Calculated properties

At the LAK level, zinc-blende BePo (F-43m) shows a harmonic average of the effective mass of holes over crystal directions of 0.184 mₑ.